{"formula": "ruthenium aluminide (RuAl)", "sg": "#221", "case": "fully relaxed (112)[-1-11] shear deformation", "xc": "r2SCAN", "strain normal to the plane (at 1.4% shear strain) [%]": 0.1, "strain normal to the plane (at 3.5% shear strain) [%]": 0.4, "strain normal to the plane (at 7% shear strain) [%]": 0.8, "strain normal to the plane (at 10.5% shear strain) [%]": 1.3, "strain normal to the plane (at 14% shear strain) [%]": 1.9, "strain normal to the plane (at 17.5% shear strain) [%]": 2.5}
{"formula": "•Ge≡Ge3 defect near the GeO2/Ge(001) interface", "case": "0.9 Å into the Ge from interface 1, total charge -1, reaction: Ge-H + H in a bond of the channel → bare Ge + H2", "xc": "HSE06", "remark": "one path at one site in one model; the bonds that change differ from those named; not checked against measurements", "forward barrier [eV]": 0.55, "reverse barrier [eV]": 1.67, "reaction energy (final less initial state) [eV]": -1.11}
{"formula": "HNEt2 adsorbed on bare Ge(100), with buckled dimers (p(2×2))", "case": "associative (non-dissociative) adsorption at 0.78 nm⁻²", "xc": "ωB97M-V//r²SCAN+rVV10", "remark": "the same calculation in r2SCAN+rVV10 missed its lab check", "adsorption energy (negative if bound) [eV]": -1.74}
{"formula": "AlMeCl2 adsorbed on β-Si3N4(0001) with 6.0 NH2 and 6.0 NH per nm²", "case": "associative (non-dissociative) adsorption at 0.67 nm⁻²", "xc": "HSE06-D3//r²SCAN+rVV10", "remark": "not checked against measurements; counts from the monomer, though the vapour can be largely dimers", "adsorption energy (negative if bound) [eV]": -2.22}
{"formula": "gas-phase reaction BH3 → BH2 + H", "xc": "RPBE//PBE0-D3(BJ)", "remark": "not checked against measurements", "reaction enthalpy at 298 K [kJ/mol]": 414.7}
{"formula": "hydroxylated (-111) face of monoclinic-phase HfO2 with singly coordinated OH at 2.3 nm⁻² and bridging OH at 2.3 nm⁻²", "case": "band of the torsion of OH bonded to Hf (mixed with the Hf-O stretch of OH bonded to Hf; 4 modes per cell) at the reacting site before the step O-H* + HfI4 → O-HfI3* + HI, 1.3 nm² per periodic cell", "xc": "r²SCAN+rVV10", "remark": "such values missed their lab check in r2SCAN+rVV10; less sure, as it couples to atoms that were held", "harmonic wavenumber of the band's lowest mode [cm-1]": 528, "harmonic wavenumber of the band's highest mode [cm-1]": 539}
{"formula": "non-crystalline In–Ga–Zn oxide with [In]:[Ga]:[Zn] = 3:1:2", "case": "O atom (bonded to 1 In, 1 Ga and 1 Zn; 2.93 Å from the defect) at an O vacancy holding one H (charge -1; as H on metal; the missing O was bonded to 3 In; nearest metals In at 1.5 Å, In at 2.2 Å, Ga at 2.5 Å, In at 2.7 Å and In at 3.5 Å)", "xc": "r2SCAN", "remark": "such values missed their lab check; a learned potential made the glass; it may ionize in a larger cell; metals trap two of the electrons, and in HSE06 such forms are almost never as stable as charge +1; includes a lasting rearrangement of the glass; the sign means little, as η is near 1", "quadrupole coupling C_Q of ¹⁷O [MHz]": -3.57, "field-gradient asymmetry η": 0.92}
{"formula": "a-InGaZnO4 at a low density of 5.53 g/cm³", "case": "Ga atom (bonded to 5 O at 1.86 to 2.07 Å), defect-free, melt-quenched sample 5", "xc": "r2SCAN", "remark": "such values missed their lab check; a learned potential made the glass", "quadrupole coupling C_Q of ⁷¹Ga [MHz]": -19.1, "field-gradient asymmetry η": 0.41}